Q: What does MACE-MPA-0 (machine-learned potential) give for Cr2MoVN4(11-20) (space group P-6m2, No. 187) (film thickness 6.9 Å)?
A: The surface energy σ is 1.95 J/m².

Task: estimate the r2SCAN result for a (110) film of Pd8Cu (about 12 Å thick ({100} on the underlying cubic axes), with Ni for the outermost Pd).
Answer: average DOS within approximately ±0.2 eV of the Fermi level 0.881 states/eV per atom, spin polarisation in the vicinity of the Fermi level -55.14 % and maximum atom-resolved spin moment 1.110 Bohr magnetons

Task: estimate the r2SCAN result for TaCo2NiSi5 (space group P3m1, No. 156) (remark: doubtful: it includes the strain energy of another functional's geometry).
Answer: formation energy per atom -0.39 eV per atom

Q: What does TASK give for tantalum-site zirconium (Zr_{Ta}) in 6H-Ba4Ta2O9 (space group P63/m, No. 176) (substituted fraction x = 1/4)?
A: The calculated largest gap near EF is 4.546 eV and the calculated energy separation between the highest filled and lowest empty states is 0.889 eV.

Q: What does r2SCAN+D3(BJ)-ATM give for α-SrSiO3 (space group C2/c)?
A: The calculated largest gap near EF is 5.327 eV and the calculated energy separation between the highest filled and lowest empty states is 5.327 eV.

Task: estimate the r2SCAN result for Ti3IrCo2(10-10) (space group P-3m1, No. 164) (film thickness 3.7 Å) (remark: doubtful).
Answer: average DOS within approximately ±0.2 eV of the Fermi level 0.716 states/eV per atom, spin polarisation in the vicinity of the Fermi level -20.91 % and maximum atom-resolved spin moment 1.517 Bohr magnetons

Task: estimate the PBEsol result for Fe2Pd6Cu(010) (space group Fmmm, No. 69) (film thickness 10.9 Å).
Answer: surface energy σ 1.70 J/m²

Q: What does DD-r2SCANH give for nitrogen-site sulfur (S_{N}) (4-fold site) in Li3H3N2 (space group Pm, No. 6) (substituted fraction x = 1/8) (remark: doubtful: a hybrid seldom loses a moment, so this one has probably kept a false state from its start)?
A: The calculated largest gap near EF is 3.164 eV, the calculated energy separation between the highest filled and lowest empty states is 0.000 eV, the M_tot per cell is 0.000 Bohr magnetons and the maximum atom-resolved spin moment is 0.000 Bohr magnetons.

Task: estimate the mBEEF result for Zr2Ag3PdSn2 (space group Pn-3m, No. 224).
Answer: average DOS within approximately ±0.4 eV of the Fermi level 0.420 states/eV per atom

Task: estimate the r2SCAN result for a neutral iridium vacancy defect (Vac_{Ir}) in Cs2IrF6 (space group Fm-3m, No. 225) (supercell size: 36 atoms, reference: pure elements) (remark: doubtful: the reference from which the result counts may be unsound).
Answer: E_f 8.49 eV

Task: estimate the PBEsol result for Mg substituting for Sc (site 4 of 4) in Sc4GaAl3N8 (space group Cm) (1 in 8).
Answer: substitution energy E_sub 3.51 eV

Task: estimate the rVV10 result for a sheet of PdSe6I2 (space group P-1) (3 layers).
Answer: valence band maximum below the vacuum level 5.51 eV

Q: What does mBEEF give for tin-site gallium (Ga_{Sn}) in Pd2AuSnSb (space group P3m1, No. 156) (substituted fraction x = 1/6)?
A: The average DOS within approximately ±0.4 eV of the Fermi level is 0.367 states/eV per atom.

Task: estimate the r2SCAN+D3(BJ)-ATM result for Rb3IrO4 (space group I4/mmm, No. 139).
Answer: maximum atom-resolved spin moment 0.783 Bohr magnetons

Q: What does r2SCAN give for zinc-site magnesium (Mg_{Zn}) in Ti2TaZn6 (space group P6/mmm, No. 191) (substituted fraction x = 1/18)?
A: The lattice constant a is 7.356 Å, the c is 2.908 Å, the ⟨dNN⟩ (dopant site, 3-fold coordination) is 2.488 Å and the relative change in mean atomic volume is 1.372 %.

Q: What does HSE06 give for a neutral Cu vacancy in Ag5Cu2 (space group C2/m) (35-atom cell)?
A: The average DOS within approximately ±0.4 eV of the Fermi level is 0.238 states/eV per atom.

Q: What does HSE06 give for scandium-site zirconium (Zr_{Sc}) (next to 3 Ge, 10 Sc and 2 Te) in Sc10Ge3Te3 (space group P-62m, No. 189) (substituted fraction x = 1/20)?
A: The average DOS within approximately ±0.4 eV of the Fermi level is 0.567 states/eV per atom.

Task: estimate the GFN1-xTB (tight binding) result for a neutral germanium vacancy defect (Vac_{Ge}) (site 9 of 11) in SnGe11 (space group Pm, No. 6) (supercell of 24 atoms).
Answer: average DOS within approximately ±0.4 eV of the Fermi level 0.330 states/eV per atom

Q: What does PBEsol give for nitrogen-site carbon (C_{N}) in La2PtN2 (space group I4/mmm, No. 139) (substituted fraction x = 1/10)?
A: The calculated energy separation between the highest filled and lowest empty states is 0.000 eV.

Task: estimate the TM result for a neutral Ga vacancy (site 3 of 3) in Y2IrPd3Ga4 (space group P-4m2) (30-atom cell).
Answer: average DOS within approximately ±0.4 eV of the Fermi level 0.543 states/eV per atom

Task: estimate the r2SCAN+SOC result for neutral antisite rhodium on the aluminum sublattice (Rh_{Al}) (8-fold site) in Rh5CuAl4 (space group P4/mmm, No. 123) (supercell of 40 atoms).
Answer: average DOS within approximately ±0.4 eV of the Fermi level 0.482 states/eV per atom

Q: What does LDA give for RhAuCu2(110) (space group P4/mmm, No. 123) (film thickness 7.8 Å) (remark: doubtful: it includes the strain energy of another functional's geometry)?
A: The surface energy σ is 2.04 J/m².

Q: What does HSE12s give for tantalum-site hafnium (Hf_{Ta}) in TaIr4Al5 (space group P4/mmm, No. 123) (substituted fraction x = 1/4)?
A: The average DOS within approximately ±0.4 eV of the Fermi level is 0.169 states/eV per atom.

Task: estimate the HSE06 result for Mn substituting for Zn (site 3 of 4) in Cd3Zn4O7 (space group Cm) (1 in 12).
Answer: calculated energy separation between the highest filled and lowest empty states 1.041 eV, M_tot per cell 5 Bohr magnetons and maximum atom-resolved spin moment 4.265 Bohr magnetons

Task: estimate the r2SCAN+rVV10 result for Mn substituting for Fe in BaFeAl3 (space group Pm-3m) (1 in 7).
Answer: average DOS within approximately ±0.4 eV of the Fermi level 0.352 states/eV per atom

Q: What does HSE06 give for a neutral nitrogen vacancy defect (Vac_{N}) (next to 1 Ga and 3 In) in InGaAlN3 (space group P63mc, No. 186) (supercell size: 48 atoms, reference: pure elements) (remark: doubtful: it includes the strain energy of another functional's geometry)?
A: The E_f is 1.71 eV.

Task: estimate the PBEsol result for PtCu6 (space group P-1, No. 2).
Answer: cell volume per atom 12.0 A^3/atom

Q: What does r2SCAN+SOC give for silicon-site bismuth (Bi_{Si}) (5-fold site) in Ca2Pt7GaSi3 (space group I-4m2, No. 119) (substituted fraction x = 1/6)?
A: The average DOS within approximately ±0.4 eV of the Fermi level is 0.317 states/eV per atom.

Task: estimate the PET-OMAD-S (machine-learned potential) result for Sr4Al3Ga3 (space group Amm2, No. 38).
Answer: G_VRH 23.25 GPa, Young's modulus (Voigt–Reuss–Hill average) 56.93 GPa, highest zone-center phonon frequency of the computed cell 295.9 1/cm, ν (Hill average) 0.225, longitudinal sound speed in the polycrystalline material 4.148 km s⁻¹ and transverse acoustic velocity vT in polycrystalline form 2.472 km s⁻¹

Q: What does r2SCAN give for Ag substituting for Au (6-fold site) in Au3Sb2 (space group P21/c) (1 in 18)?
A: The substitution energy E_sub is 0.49 eV.

Q: What does HSE06 give for neutral antisite bismuth on the palladium sublattice (Bi_{Pd}) in Bi2Pd (space group Pa-3, No. 205) (supercell of 24 atoms)?
A: The average DOS within approximately ±0.4 eV of the Fermi level is 0.427 states/eV per atom.

Q: What does r2SCAN give for CSi4 (space group Imm2, No. 44)?
A: The calculated band gap is 0.00 eV.
Experimentally, Si0.8C0.2 (alloy, amorphous) has a band gap of 2.0 eV (film, plasma-deposited from SiH4 and C2H4).